DFT results

Ag2V2O7 (space group C2/c), gap: HSE06, wavelength: 327, period: 90, width: 27, height: 134 by Meep, on r2SCAN+U with the gap of HSE06 => 327 nm extinction ratio as a wire-grid polarizer 3.7 dB, wire-grid polarizer transmittance at 327 nm 86 %